Simulation summary

vdW-DF-cx predicts that a 2D sheet of MoWS2Te2 (in-plane strain: +1%, biaxial) has an electron effective mass m* of 0.44 mₑ.

DFT (PBE) predicts that InBe2N2Cl [P-6m2] has an electron effective mass m* of 0.26 mₑ.

DFT (PBE) gives AlInN2 [P-6m2] (pressurized to 4 GPa) an electron effective mass m* of 0.14 mₑ.

DFT (PBEsol) predicts that TaHf2LuO8 [I-4] has an electron effective mass m* of 1.85 mₑ.

DFT (PBEsol) predicts that NaLa2FeO6 [R-3] (-1% biaxial strain in the (11-20) plane) (remark: doubtful) has an electron effective mass m* of 1.32 mₑ.

DFT (PBE) gives CdLi2GeSe4 [I-42m] an electron effective mass m* of 0.17 mₑ.

DFT (r2SCAN) gives NbTaLi2O6 [R-3] an electron effective mass m* of 0.65 mₑ.

DFT (PBEsol) predicts that AlNbO4 (aluminum niobate) [P-4m2] (remark: doubtful) has an electron effective mass m* of 0.66 mₑ.

DFT (r2SCAN) gives NiPS3 (nickel phosphorus trisulfide) [C2/m] (remark: doubtful) an electron effective mass m* of 1.78 mₑ.

DFT (r2SCAN) predicts that inverse spinel magnesium gallate [Imma] (under uniaxial strain of -0.8% in the [010] direction) has an electron effective mass m* of 0.28 mₑ.

vdW-DF-cx gives SnTiPb2O6 [Pmm2] (+1.5% equibiaxial strain in (010), other strain components zero) an electron effective mass m* of 0.60 mₑ.

DFT-LDA gives Al2GaPAs2 [P3m1] (ε = +1.5% along [0001], all other strain components zero) an electron effective mass m* of 0.07 mₑ.

SCAN gives YNbO4 (yttrium niobate) [P-4m2] (remark: doubtful) an electron effective mass m* of 0.69 mₑ.

DFT-LDA predicts that AgRbO [I4/mmm] (constrained to the CsAgO lattice) has an electron effective mass m* of 0.53 mₑ.

DFT (PBEsol) gives CdSnO3 (cadmium metastannate) [C2/m] ((010) biaxial strain, ε = -1%) an electron effective mass m* of 0.13 mₑ.

GFN1-xTB (tight binding) predicts that beta-silicon nitride has an electron effective mass m* of 1.26 mₑ. Measurements on Si3N4 (amorphous) find an electron mass of 0.5 m_e (film, approximate value).

DFT (PBE) gives SiWO5 [I4mm] (pressurized to 3 GPa) (remark: doubtful) an electron effective mass m* of 1.10 mₑ.

DFT-LDA gives hexagonal boron nitride an electron effective mass m* of 0.49 mₑ.

DFT (PBEsol) gives Li4AsH [I41/a] an electron effective mass m* of 0.30 mₑ.

GFN1-xTB (tight binding) predicts that W4SSe7 [P3m1] ((0001) biaxial strain, ε = -1.2%) has an electron effective mass m* of 0.60 mₑ.

RPBE gives Sr2HfTiO6 [P4/mmm] (at 2.5 GPa) (remark: doubtful) an electron effective mass m* of 0.66 mₑ.

PBE+D4 predicts that AlGaO3 [R3m] has an electron effective mass m* of 0.32 mₑ.

DFT (PBEsol) gives Ga4InP3As2 [Cm] an electron effective mass m* of 0.06 mₑ.

DFT (PBEsol) gives Li3CsO2 [P-3m1] an electron effective mass m* of 0.48 mₑ.

DFT (PBEsol) predicts that Mg3F2Br4 [I4/mmm] ((001) biaxial strain, ε = +2.4%) has an electron effective mass m* of 0.37 mₑ.

DFT (PBE) gives MoWCa2O8 [C2] (under uniaxial strain of -3.6% in the [010] direction) (remark: doubtful) an electron effective mass m* of 4.32 mₑ.

DFT (PBE) predicts that Cr2CuK3O8 [P-3m1] has an electron effective mass m* of 2.28 mₑ.

DFT (PBE) gives cubic spinel cadmium indate an electron effective mass m* of 0.15 mₑ.

DFT (PBE) gives Al2SeS [P-6m2] an electron effective mass m* of 0.50 mₑ.

revPBE predicts that GaAl3B2As6 [Cm] (-1% biaxial strain in the (001) plane) has an electron effective mass m* of 0.22 mₑ.

DFT (r2SCAN) predicts that CaPbO2 [Pmma] has an electron effective mass m* of 0.27 mₑ.

r2SCAN+D3(BJ)-ATM gives Zr4HfO10 [R-3m] (pressurized to 10 GPa) an electron effective mass m* of 0.88 mₑ.